DFT results

At the r²SCAN+rVV10 level, the reaction Si-O + H2S → Si-SH + H-O of one molecule with one Si-O bond in Si₃₆O₇₅H₆ model of amorphous SiO₂ with a 1:6 OH-to-Si ratio (at one typical 1.59 Å bond of the attacked SiO4 unit, leaving O shared by 2 Si with a bond angle of 172°, transition-state values) (remark: the glass is a bond-switching model; the attacked bond doesn't fully break) shows a Bader effective charge of the Si being attacked of 3.18 e, a Bader charge q(O) of the leaving atom of -1.53 e, a Bader charge of the sulfur from the molecule of -0.57 e and a Bader charge on the transferred H atom of 0.62 e.

At the HISS level, interstitial O near the interface of amorphous Al2O3 on amorphous In3GaZn2O8 (7.3 Å into the amorphous In3GaZn2O8 from interface 2, bonded to 1 In + 1 O + 1 Zn at charge +2, bonded to 2 In + 2 Zn at charge -2) (remark: one site in one model; a metastable level in HSE06; the glass itself may hold the carrier; the same calculation in HSE06 missed its lab check) shows a thermodynamic transition level ε(0/-1) relative to the valence band maximum of amorphous In₃GaZn₂O₈ of 2.57 eV.

According to r²SCAN with HSE06 band edges, Ag on Hf's site in HfZrO4 (space group P21) (an ordered alloy) has a zero-phonon energy for hole capture at a centre of charge -3 of 2.98 eV, a relaxation energy for hole capture in charge state -3 of 0.91 eV, a mean phonon energy ħω for hole capture at q = -3 of 59 meV, a lower-bound estimate of the Huang–Rhys parameter S for hole trapping in charge state -3 of 15.4, a classical barrier for nonradiative hole capture in charge state -3 of 1.18 eV and an emission FWHM at room temperature for hole capture in charge state -3 of 0.60 eV.

According to DFT-PBEsol, the band of the skeletal bend at O bonded to Al, C and Ga (mixed with the Al-O stretch of O bonded to Al, C and Ga; one mode per cell) at the reacting site before the step O-AlMe(OiPr)* + H2O → O-Al(OH)(OiPr)* + CH4 (earlier: AlMe2(OiPr) monomer binds at O-H and loses Me as CH4) on a-InGaZnO₄ with 6.9 surface OH sites per nm² (cell area 1.2 nm²) (remark: not checked against measurements; one small patch, and a learned potential made the glass) has an IIR per cell (E ⊥ surface) of 0.0 km/mol.